Computed values

## Σ3 (55-1)/(117)[1-10] asymmetric tilt grain boundary in fcc Cu, normal tension at 0 K with lateral dimensions held fixed, 53-site periodic bicrystal 2.5 Å wide at its narrowest, boundaries 13 Å apart
RPBE results
remark: not checked against measurements
change in the ideal tensile strength from the weaker perfect grain's (that being pulled the same way in its smallest cell): -28.9 %